When the reaction CCTBA → C12H9Co2O6* + H* (by C-H scission; CCTBA = dicobalt hexacarbonyl tert-butylacetylene) at a full inhibitor layer of aniline (bound by aniline → C6H6N* + ½ H2; 1.9 per nm²), less one molecule per cell, on bare Ru(0001) slab (surface cell area 1.57 nm²) is calculated with r²SCAN+rVV10, the length of the reacting C–H bond in the transition-state structure is 1.53 Å, the length of the reacting H–Ru bond in the transition-state structure is 1.64 Å and the length of the reacting C–Ru bond in the transition-state structure is 2.04 Å.

We ran r²SCAN+rVV10 on the reaction Hf(NMe2)4 → C8H23HfN4* + H* (by C-H scission; Hf(NMe2)4 = tetrakis(dimethylamido)hafnium) at a full inhibitor layer of 1-hexene (bound by BuCHCH2 → C6H11* + ½ H2; 3.4 per nm²) on bare W(110) slab (surface cell area 1.48 nm²) (remark: the inhibitors move aside, over an unknown barrier) and found that its length of the reacting C–H bond in the transition-state structure is 1.63 Å, its length of the reacting H–W bond in the transition-state structure is 2.63 Å and its length of the reacting C–W bond in the transition-state structure is 2.37 Å.